Computed values

| formula | symmetry | functional | result |
|---|---|---|---|
| orthorhombic Cu2AuZn5 | Fmmm | r2SCAN | absorptive part of the interband relative permittivity at 0.5 eV 75; absorptive part of the interband relative permittivity at 0.75 eV 27; absorptive part of the interband relative permittivity at 1 eV 14; absorptive part of the interband relative permittivity at 1.25 eV 12; absorptive part of the interband relative permittivity at 1.5 eV 16; absorptive part of the interband relative permittivity at 2 eV 17 |
| rhombohedral CuAsS | R-3m | r²SCAN+rVV10 | occupied S 3p band center relative to the Fermi level -3.64 eV |
| monoclinic Ca(BF4)F | C2/c | r²SCAN shifted to the HSE06 gap | n_b(589 nm) 1.32; index of refraction at 589 nm for light polarized 30° from the c-axis 1.32; index of refraction at 589 nm along a principal axis tilted 59° from a 1.35 |
| monoclinic BaCa2PbCl8 | P2/m | r²SCAN+rVV10 | Ba-site V_zz 3.96 ×10²¹ V/m²; η_Q(Ba) 0.25; absolute value of the nuclear quadrupole coupling constant of barium 22.6 MHz; highest nuclear quadrupole resonance frequency of barium 11.4 MHz; Ca-site V_zz 1.66 ×10²¹ V/m²; η_Q(Ca) 0.03 |